When orthorhombic tricalcium borate (Ca$_{3}$(BO$_{3}$)$_{2}$) (space group Pnnm) is calculated with DFT-r2SCAN, the shear elastic modulus is 50 GPa and the modulus of elasticity in tension is 128 GPa.

We ran r2SCAN+rVV10 on In4As3P (space group P-43m) and found that its shear elastic modulus is 30 GPa and its modulus of elasticity in tension is 77 GPa.

When Y4Ga3Ge (space group Pmm2) is calculated with DFT-r2SCAN, the shear elastic modulus is 53 GPa and the modulus of elasticity in tension is 129 GPa.

We ran DFT-r2SCAN on pyrochlore Y$_{2}$Mn$_{2}$O$_{7}$ and found that its shear elastic modulus is 121 GPa and its modulus of elasticity in tension is 306 GPa.

We ran DFT-r2SCAN on orthorhombic BaRh$_{2}$Ga$_{2}$ (space group Fddd) and found that its shear elastic modulus is 30 GPa and its modulus of elasticity in tension is 79 GPa.

When tetragonal Nd$_{2}$Mn$_{3}$FeSi$_{4}$ (space group P-4m2) is calculated with DFT-r2SCAN, the shear elastic modulus is 78 GPa and the modulus of elasticity in tension is 185 GPa.

When TiNi2Cu (space group Pmmn) is calculated with DFT-r2SCAN, the shear elastic modulus is 72 GPa and the modulus of elasticity in tension is 192 GPa.

When Li3MgZn (space group Cmcm) is calculated with DFT-r2SCAN, the shear elastic modulus is 15 GPa and the modulus of elasticity in tension is 37 GPa.

When orthorhombic MgGa$_{2}$GeN$_{4}$ (space group Pmn2$_{1}$) is calculated with DFT-r2SCAN, the shear elastic modulus is 102 GPa and the modulus of elasticity in tension is 257 GPa.

We ran DFT-r2SCAN on rhombohedral HoBiO$_{3}$ (space group R3c) and found that its shear elastic modulus is 28 GPa and its modulus of elasticity in tension is 71 GPa.

When CaCd4O5 (space group I4/m) is calculated with DFT-r2SCAN, the shear elastic modulus is 58 GPa and the modulus of elasticity in tension is 154 GPa.

We ran r2SCAN+U on rhombohedral CdNiF$_{6}$ (space group R-3) and found that its shear elastic modulus is 22 GPa and its modulus of elasticity in tension is 55 GPa.